Simulation summary

ordered ZnS₀.₂₅Se₀.₅Te₀.₂₅ (space group No. 25) was studied in WC (remark: without LO-TO splitting), where its maximum zone-center phonon frequency (no LO-TO splitting) equals 307 1/cm.

Within r2SCAN meta-GGA, La₃Mg₄Lu (space group No. 123) (+1.5% (001) biaxial strain) is found to have a lattice constant a of 3.943 angstrom, a c lattice constant of 15.56 angstrom, a density of 4.728 g/cc, an average nearest-neighbor distance of 3.373 angstrom, a d_min(La–first shell) of 3.433 angstrom and a longest La bond length in the first coordination shell of 4.014 angstrom.

Ti₅Pt₃ (space group No. 115) was studied in HSE06 hybrid DFT, where its calculated band gap Eg equals 0.00 eV.

Within HSE06 hybrid DFT, ordered Hf₀.₂₅Ti₀.₇₅O₂ (space group No. 89) (lattice parameters set to HfZr₃O₈ values) is found to have a calculated band gap Eg of 3.31 eV.

C24H12 (space group P21/c) (at 3 GPa) was studied in PET-OMAD-S+D3(BJ) (machine-learned potential), where its lowest zone-center optical phonon frequency (negative if imaginary) equals 54.22 1/cm.

Within BLYP, lithium hydroxide (LiOH) (space group No. 160) is found to have a C33 of 96.88 GPa, a C44 of 17.89 GPa, a Poisson's ratio (Voigt–Reuss–Hill average) of 0.259, a polycrystalline longitudinal elastic wave velocity vl of 6.926 km/s, a transverse sound velocity vt of the polycrystalline aggregate of 3.952 km/s and a Debye temperature ΘD from the average sound velocity of 651.1 K.

Within HSE06 hybrid DFT, BaAu₂HfS₄ (space group No. 23) is found to have a heat of formation of -1.23 eV per atom.

Within r2SCAN meta-GGA, Ta6W5Al (space group Immm) is found to have a V/N of 16.8 Å^3/atom.